DFT results

crystal, theory, remark, barrier to pass through the sheet from where it lands [eV]
one O atom on free-standing graphene with a four-atom hole (one C and its three neighbours) whose 6 rim atoms each carry one H, HSE06-D3(BJ) on r2SCAN+rVV10 geometries, "r2SCAN+rVV10 missed the one such barrier measured; only between two bound sites, not for getting free; partly strain, at r2SCAN+rVV10's lattice constant", 3.10